{"compound": "amorphous HfO2 with 6.7 OH per nm²", "system": "reaction O-[C3H9Si]* + Hf(NEtMe)4 → O-Hf(NEtMe)3* + [C3H9Si]NEtMe (Hf(NEtMe)4 = tetrakis(ethylmethylamido)hafnium) at a full inhibitor layer of (dimethylamino)trimethylsilane (bound by SiMe3(NMe2) + H* → SiC3H9* + C2H7N; 2.5 per nm²), 1.19 nm² cell", "method": "rev-vdW-DF2//r²SCAN+rVV10", "remark": "not checked against measurements; one patch of a glass that a learned potential made", "ΔE‡ relative to the separated reactants [eV]": 2.44, "reaction barrier from the adsorbed state [eV]": 3.25, "reaction energy with the products still adsorbed, referenced to the separated reactants [eV]": 0.48, "reaction energy including product desorption, relative to the separated reactants [eV]": -0.36}
{"compound": "capacitor stack at 0 V (film: wurtzite GaN (0001), both electrodes: Hf (0001))", "system": "8 cation planes thick, hcp Hf strained to fit the film, single domain", "method": "PBEsol with a finer k-mesh on r²SCAN+rVV10 geometries", "remark": "the same calculation in r2SCAN+rVV10 missed its lab check; an interface reacted; a band edge may be pinned at the Fermi level; includes any change in the interface's bonding", "ferroelectric modulation of the electron barrier height (polarisation away from minus towards the electrode) [eV]": -1.12}
{"compound": "the reaction SiH4* → SiH3* + H* on Ru/Si-terminated CsCl-type RuSi(110)", "method": "harmonic transition-state theory on optB88-vdW//rev-vdW-DF2", "remark": "the same calculation in rev-vdW-DF2 missed its lab check on barriers; it probably has a faster way to split", "log10(k1/s⁻¹), forward step, T = 200 °C": 10.1, "log10(k1/s⁻¹), forward step, T = 300 °C": 10.7, "log10(k1/s⁻¹), forward step, T = 400 °C": 11.2, "log10 of the reverse reaction rate per site in s⁻¹ at unit coverages and 300 °C": 10.0, "base-10 logarithm of the reactive sticking coefficient at 300 °C": 0.0}
{"compound": "Si_3≡Si• defect near the interface of the La-doped HfO2/SiO2/Si(001) stack", "system": "in the silicon layer, 0.7 Å away from interface 4 with SiO2, bottom (001) face", "method": "DFT-HSE06", "remark": "one site in one model; shallow levels aren't counted", "equilibrium trap charge state with EF at Ev of Si [e]": 1, "thermodynamically stable charge state for EF at the Si CBM [e]": -1}
{"compound": "cubic Y2O3", "space_group": "Ia-3", "system": "Ce on Y's site, on the 8a site with 6 O neighbours at a mean 2.28 Å", "method": "DFT-HSE06", "remark": "less sure for a partly filled d or f shell; the carriers may be the host's own; a charge may not be stable; the host's gap may be too narrow; not checked against measurements", "acceptor ionization energy (-/0) [eV]": 5.37, "(-/0) acceptor level below the conduction band [eV]": 0.28}
{"compound": "the gas-phase reaction Al(tBu)Cl2 → AlCl2 + tBu", "method": "a collision-limit estimate on CCSD(T)//PBE0-D3(BJ)", "remark": "not checked against measurements", "log10 of the upper limit to the high-pressure-limit rate constant (s⁻¹) at 200 °C": -13.9, "log10 of the upper limit to the high-pressure-limit rate constant (s⁻¹) at 300 °C": -8.1, "log10 of the upper limit to the high-pressure-limit rate constant (s⁻¹) at 400 °C": -4.1}
{"compound": "gas-phase reaction Si(CH3)2(N(CH3)2)2 + SiH(OSiH3)3 → SiH(CH3)2(N(CH3)2) + Si(OSiH3)3(N(CH3)2)", "system": "second reactant: a molecular model of a hydride; surface modeled: silica", "method": "ωB97X-D3(BJ)", "interatomic distance R(Si-H) of the newly created bond in the first product [angstrom]": 1.49, "Mayer bond order of the new Si-H bond in the first product": 0.94, "Hirshfeld charge of Si in the first product [e]": 0.39, "Si–N internuclear separation for the new bond in the second-listed product [angstrom]": 1.69, "Mayer bond order between the newly bonded Si and N atoms in the second product": 1.21, "Hirshfeld charge q(Si) at the reaction site of product 2 [e]": 0.57}
{"compound": "tetragonal ZrO2", "space_group": "P42/nmc", "system": "scandium on the zirconium site, atoms exchanged with reservoirs of the pure elements", "method": "r²SCAN with HSE06 band edges", "remark": "not checked against measurements", "defect formation energy with EF halfway between the VBM and CBM [eV]": 0.93, "most stable charge state with the Fermi level at midgap [e]": -1}
{"compound": "H at an interstitial site in amorphous In-Ga-Zn oxide (In:Ga:Zn = 5:1:3 at. ratio)", "system": "per-site values, averaged", "method": "HISS", "remark": "a learned potential made the glass; not checked against measurements", "lowest single-hop barrier for proton transfer to another O, charge +1 [eV]": 0.79}
{"compound": "Σ49 (9-14)[11-2] symmetric tilt grain boundary in fcc Al", "method": "RPBE", "remark": "the same calculation in r2SCAN missed its lab check", "GB energy [J m⁻²]": 0.532}
{"compound": "Ti(HF)(NH)F2(ads) → Ti(NH)F2(ads) + HF(ads) on mixed-terminated (N/Ti) TiN(100)", "method": "harmonic transition-state theory on r²SCAN+rVV10//rev-vdW-DF2", "remark": "the same calculation in rev-vdW-DF2 missed its lab check on barriers; freeing the products takes more than this barrier; no saddle, as the path falls straight to the products; a reactant or product has no intact minimum", "log10(k1/s⁻¹), forward step, T = 200 °C": 10.6, "log10(k1/s⁻¹), forward step, T = 300 °C": 11.1, "log10(k1/s⁻¹), forward step, T = 400 °C": 11.4}
{"compound": "protolytic elimination of HF from ZrF4 + HCOOH to form Zr(HCOO)F3 in the gas phase", "method": "transition-state theory with Eckart tunneling on CCSD(T)//ωB97X-D3(BJ)", "remark": "the same calculation in ωB97M-V missed its lab check on rates; overstated, as the saddle lies below the reactants; its basis overbinds saddles with such heavy atoms, so the barrier is probably too low", "log₁₀[k∞(100 °C)/(cm³ molec⁻¹ s⁻¹)]": -12.0, "log₁₀[k∞(200 °C)/(cm³ molec⁻¹ s⁻¹)]": -12.4, "log₁₀[k∞(300 °C)/(cm³ molec⁻¹ s⁻¹)]": -12.7, "log₁₀[k∞(400 °C)/(cm³ molec⁻¹ s⁻¹)]": -12.8}
{"compound": "pair of neutral Sn and Lu atoms in vacuum", "system": "collision: head-on, energy: CM frame, electronic state: lowest found", "method": "scalar-relativistic r²SCAN", "remark": "not checked against measurements", "r_min(E = 1000 eV) [angstrom]": 0.731, "r_min(E = 3000 eV) [angstrom]": 0.538}
{"compound": "Rh_i in amorphous Si3N4", "system": "q = +1, average of the lowest-energy sites of the cells", "method": "DFT-r2SCAN", "remark": "a learned potential made the glass; the guest binds to a flaw of the glass in some cells", "net atomic charge of Rh from Bader analysis [e]": 0.22, "net spin magnetization [μ_B]": 0}
{"compound": "gaseous BrCN⁺", "system": "doublet, cation of: cyanogen bromide", "method": "ωB97X-D3(BJ)", "carbon–bromine distance [angstrom]": 1.720, "carbon–nitrogen distance [angstrom]": 1.186, "angle between the C–Br and C–N bonds [degrees]": 180}
{"compound": "Ga–O bond scission in aqueous Ga(OH)2(H2O)-OGa(OH)2(H2O), a molecular model of Ga2O3, by H2O with the aid of NH3", "system": "3 more waters included explicitly, 1 mol dm⁻³ etchant, proceeds by hydrolysis", "method": "ωB97M-V/C-PCM//B3LYP-D4", "remark": "this method missed its lab check; includes the metal's uptake of water; the metal may hold too few waters; forms with a further bridge, which can be much lower, were left out", "free energy of the pre-reaction complex with respect to the isolated reactants at 25 °C [kJ/mol]": -36.2, "Gibbs free energy of activation for Ga–O bond cleavage at 25 °C relative to the separated reactants [kJ/mol]": -6.7, "relative Gibbs energy of the post-reaction complex (25 °C, separated reactants as zero) [kJ/mol]": -22.5}